Calculated properties

| Crystal | Space group | Case | Method | Remark | Lowest resonant phonon-scattering frequency (sharp or broad, from the scattering phase shifts) [THz] |
|---|---|---|---|---|---|
| ZnInGaO4 | R3m | vacancy on O's site, ordered model, (1 Ga + 3 Zn)-coordinated O site, neutral | HSE06 (partly with r²SCAN force constants) + T-matrix | not checked against measurements; the real, disordered material conducts heat much less well; a lower structure may have been missed; this charge state may not be the stable one | 4.0 |
| zinc oxide | - | molybdenum substituting for zinc, in the q = +4 charge state | HSE06 (partly with r²SCAN force constants) + T-matrix | not checked against measurements; the defect's scattering is probably a little low; a charged defect's resonance can depend on the cell's size; the change in the bonds probably reaches beyond the atoms calculated; rough, as an atom is too loosely held to be harmonic | 1.4 |
| cassiterite (tin dioxide) | - | niobium substituting for tin, in the q = +1 charge state | r²SCAN + T-matrix | not checked against measurements; the defect's scattering is probably a little low; a charged defect's resonance can depend on the cell's size; the change in the bonds probably reaches beyond the atoms calculated | 2.6 |